Within r2SCAN+rVV10, tricarbonyl(trimethylenemethane)ruthenium adsorbed on a full inhibitor layer of diethyl disulfide (bound by Et2S2 → 2 C2H5S*; 2.5 per nm²) on Ru(0001) (clean surface) (lateral cell area: 1.57 nm²) is found to have a closest-contact distance r_min from adsorbate H to inhibitor H of 2.30 Å, a height of the precursor Ru atom above the topmost heavy atom of the undisturbed layer of 3.9 Å and an adsorbate net charge from Bader analysis of -0.01 e.

The reaction Hf(NMe2)4 → C8H23HfN4* + H* (by C-H scission; Hf(NMe2)4 = tetrakis(dimethylamido)hafnium) at a full inhibitor layer of pentanenitrile (bound by BuCN → C5H8N* + ½ H2; 2.7 per nm²) on W(110) (clean surface) (cell footprint 1.48 nm², gas pressure set to 10 Pa) was studied in transition-state theory on optB88-vdW//r2SCAN+rVV10 (remark: not checked against measurements; a product has no bond to the surface, and might desorb; assumes that the H is carried off; with estimated vibrations), where its log10(r_net / s⁻¹) per site at 150 °C, competing reactions neglected equals -6.2, its log10(r_net / s⁻¹) per site at 250 °C, competing reactions neglected equals -6.3 and its log10(r_net / s⁻¹) per site at 350 °C, competing reactions neglected equals -6.3.

Within optB88-vdW//r2SCAN+rVV10, tricarbonyl(trimethylenemethane)ruthenium adsorbed on a full inhibitor layer of phenylphosphonic acid (bound by PhPO3H2 + OH* → PC6H6O3* + H2O; 3.4 per nm²) on amorphous SiO2 with 4.1 OH per nm² (1.45 nm² cell) (remark: not checked against measurements; one patch of a glass that a learned potential made; the slab has a lower form) is found to have an adsorption energy for molecular (undissociated) adsorption, negative if favourable of -0.74 eV.

The reaction O-H* + ZrCl4 → O-ZrCl3* + HCl at a full inhibitor layer of butanethiol (bound by BuSH + OH* → C4H9S* + H2O; 3.3 per nm²) on amorphous HfO₂ with 6.7×10¹⁴ OH/cm² (cell footprint 1.19 nm², gas pressure set to 10 Pa) was studied in transition-state theory on r2SCAN+rVV10 (remark: not checked against measurements; from a constrained structure, not a true saddle; one patch of a glass that a learned potential made; the separated products may be too high; with estimated vibrations), where its log10(r_net / s⁻¹) per site at 150 °C, competing reactions neglected equals 3.5, its log10(r_net / s⁻¹) per site at 250 °C, competing reactions neglected equals 4.1 and its log10(r_net / s⁻¹) per site at 350 °C, competing reactions neglected equals 3.9.

MoO2Cl2 adsorbed on a full inhibitor layer of pyrrole (bound by pyrrole → C4H4N* + ½ H2; 3.9 per nm²), less one molecule per cell, on clean TiN (100) facet (cell footprint 1.78 nm², gas pressure set to 10 Pa) was studied in transition-state theory on rev-vdW-DF2//r2SCAN+rVV10 (remark: not checked against measurements; with estimated vibrations), where its log10 of the fractional coverage of physisorbed or chemisorbed intact molecules in equilibrium with the gas at 400 °C, not counting reactions equals 0.0.

Within optB88-vdW//r2SCAN+rVV10, the reaction HfCl4 → HfCl3* + Cl* at a full inhibitor layer of benzoic acid (bound by PhCOOH → C7H5O2* + ½ H2; 5.4 per nm²), less one molecule per cell, on Cu(111) (clean surface) (lateral cell area: 1.48 nm²) (remark: not checked against measurements; the inhibitors move aside, over an unknown barrier; the top may be a constrained point on the way into the layer) is found to have a TS energy relative to separated reactants of 0.92 eV and an increase in TS energy caused by the inhibitor, relative to the uninhibited surface, each at its best site of 1.63 eV.